formula	case	functional	remark	initial-state ΔBE(In 1s) vs. the In mean in the defect-free film [eV]	initial-state indium 1s core-electron binding energy minus that of the same atom without the defect [eV]
InGaZnO₄ in a low-density amorphous state at 5.24 g/cm³	In atom (bonded to 4 O; to 5 O without the defect; 2.10 Å from the defect) at an O vacancy holding one H (charge +1; as H on metal; the missing O was bonded to 1 In, 1 Ga and 1 Zn; nearest metals In at 2.1 Å, Zn at 2.4 Å, Ga at 3.3 Å, In at 3.5 Å and Zn at 3.7 Å)	DFT (r2SCAN)	not checked against measurements; a learned potential made the glass; includes a lasting rearrangement of the glass; without the cell's charged background, about 0.2 eV higher per unit of positive charge; with the core hole its sign may differ	0.49	0.44